Computed values

cleavage of the Zr–O bond by H3PO4 in water for the ZrF3-OZr(OH)3 cluster model of ZrO2, 3 further explicit waters, etchant at 1 mol/L, an alternative to the lowest path found, a path on which the metal first binds the new group / ωB97M-V/C-PCM//B3LYP-D4 (remark: this method missed its lab check; the metal has fewer neighbors than in many solids, so may react far more easily than its film; the metal may hold too few waters; ωB97M-V's barriers on metals are below measured ones; forms with a further bridge, which can be much lower, were left out) / free energy of activation ΔG_act (25 °C, max. rise from reactants or any prior minimum): 89.4 kJ/mol
aqueous cleavage of the Ge-Si bond of Ge(OSiH3)2(SiH3)-SiH3 (a cluster model of SiGe under its native oxide) by F⁻, 3 further explicit waters, etchant at 1 mol/L, an alternative to the lowest path found, associative path / ωB97M-V/C-PCM//B3LYP-D4 (remark: this method missed its lab check; rough, as a constrained structure stands in for a saddle; ωB97M-V's barriers for Ge and SiGe are far above those from measured etch rates) / free energy of activation ΔG_act (25 °C, max. rise from reactants or any prior minimum): 129.5 kJ/mol
Ti–O bond cleavage in Ti(OH)3-OTi(OH)3 (TiO2 cluster model) by HF2⁻ and NH4⁺ in aqueous solution, 3 further explicit waters, etchant at 1 mol/L, its parts already together, a path on which the metal first binds the new group / r2SCAN-D4/SMD//B3LYP-D4 (remark: this method missed its lab check; the metal has fewer neighbors than in many solids, so may react far more easily than its film; the metal may hold too few waters; ωB97M-V's barriers on metals are below measured ones; forms with a further bridge, which can be much lower, were left out) / free energy of activation ΔG_act (25 °C, max. rise from reactants or any prior minimum): 48.0 kJ/mol / decadic logarithm of the Eyring–Polanyi rate per bond in s⁻¹ at 25 °C with the pre-formed etchant complex at 1 mol dm⁻³: 4.4
neutral hydrolysis of the Si-N bond in the silicon oxynitride cluster model Si(OSiH3)3-NHSiH3 in water, 3 further explicit waters, in pure water, associative path / LC-ωPBE-D3(BJ)/SMD//B3LYP-D4 (remark: this method missed its lab check; ωB97M-V's Si-N barriers are far below those from measured etch rates) / free energy of activation ΔG_act (25 °C, max. rise from reactants or any prior minimum): 77.6 kJ/mol / per-bond log10 TST rate (rate in s⁻¹) in water alone at T = 25 °C: -0.8
the aqueous oxidation of the Si-P bond of SiH2(OH)-PH2 (a cluster model of phosphorus-doped silicon) by H2O2, 3 further explicit waters, etchant at 1 mol/L, multistep oxidation / LC-ωPBE-D3(BJ)/SMD//B3LYP-D4 (remark: this method missed its lab check; leaves out a competing branch in which the oxidant splits) / free energy of activation ΔG_act (25 °C, max. rise from reactants or any prior minimum): 125.2 kJ/mol / log10 of the pseudo-first-order Eyring rate constant per bond in s⁻¹ at 25 °C and 1 mol/L etchant: -9.1
the aqueous cleavage of the Si-N bond of Si(NHSiH3)2(OH)-NHSiH3 (a cluster model of silicon nitride) by HCl, 3 further explicit waters, etchant at 1 mol/L, its parts already together, associative path / LC-ωPBE-D3(BJ)/SMD//B3LYP-D4 (remark: this method missed its lab check; ωB97M-V's Si-N barriers are far below those from measured etch rates) / free energy of activation ΔG_act (25 °C, max. rise from reactants or any prior minimum): 47.1 kJ/mol / decadic logarithm of the Eyring–Polanyi rate per bond in s⁻¹ at 25 °C with the pre-formed etchant complex at 1 mol dm⁻³: 4.5
aqueous-phase hydrolysis of the Si-O linkage by H3O⁺ in the Si(CH3)(OH)2-OSiH3 cluster representing a low-κ organosilicate dielectric, 3 further explicit waters, etchant at 1 mol/L, associative path / ωB97M-V/C-PCM//B3LYP-D4 (remark: this method missed its lab check; probably too high, as the hydronium must stay beside the bond) / free energy of activation ΔG_act (25 °C, max. rise from reactants or any prior minimum): 86.9 kJ/mol / log10 of the pseudo-first-order Eyring rate constant per bond in s⁻¹ at 25 °C and 1 mol/L etchant: -2.4
aqueous-phase Si–C bond cleavage by H2O in SiF3-CH(SiH3)2 (SiC or SiCO cluster model), 3 further explicit waters, in pure water, a second alternative to the lowest path found, associative path / ωB97M-V/C-PCM//B3LYP-D4 (remark: this method missed its lab check) / free energy of activation ΔG_act (25 °C, max. rise from reactants or any prior minimum): 172.2 kJ/mol
breaking of the Ge-O bond in a cluster model of GeO2, Ge(OH)3-OGeH3, on reaction with F⁻ in the aqueous phase, 3 further explicit waters, etchant at 1 mol/L, associative path / r2SCAN-D4/SMD//B3LYP-D4 (remark: this method missed its lab check) / free energy of activation ΔG_act (25 °C, max. rise from reactants or any prior minimum): 59.9 kJ/mol / log10 of the pseudo-first-order Eyring rate constant per bond in s⁻¹ at 25 °C and 1 mol/L etchant: 2.3
OH⁻-induced rupture of the Ge–Ge bond in the model germanium cluster GeH2(GeH3)-GeH3 in water with N(CH3)4⁺ present, 3 further explicit waters, etchant at 1 mol/L, its parts already together, direct path with no adduct / LC-ωPBE-D3(BJ)/SMD//B3LYP-D4 (remark: this method missed its lab check; ωB97M-V's barriers for Ge and SiGe are far above those from measured etch rates) / free energy of activation ΔG_act (25 °C, max. rise from reactants or any prior minimum): 107.2 kJ/mol / decadic logarithm of the Eyring–Polanyi rate per bond in s⁻¹ at 25 °C with the pre-formed etchant complex at 1 mol dm⁻³: -6.0
aqueous oxidation of the Si-Si bond of SiH2(OH)-SiH2BH3⁻ (a cluster model of boron-doped silicon) by HO2⁻, 3 further explicit waters, etchant at 1 mol/L, multistep oxidation / PBE0-D3(BJ)/SMD//B3LYP-D4 (remark: this method missed its lab check; continuum solvation is poor at so high a charge) / free energy of activation ΔG_act (25 °C, max. rise from reactants or any prior minimum): 44.1 kJ/mol / log10 of the pseudo-first-order Eyring rate constant per bond in s⁻¹ at 25 °C and 1 mol/L etchant: 5.1
aqueous cleavage of the Sn-O bond of Sn(OH)3-OZn(OH)(H2O)2 (a cluster model of an oxide of In, Ga, Zn or Sn, such as IGZO or ITO) by H2O2 (keeping its O-O bond), 3 further explicit waters, etchant at 1 mol/L, an alternative to the lowest path found, a path on which the metal first binds the new group / ωB97M-V/SMD//B3LYP-D4 (remark: this method missed its lab check; the metal has fewer neighbors than in many solids, so may react far more easily than its film; the metal may hold too few waters; ωB97M-V's barriers on metals are below measured ones; forms with a further bridge, which can be much lower, were left out) / free energy of activation ΔG_act (25 °C, max. rise from reactants or any prior minimum): 45.6 kJ/mol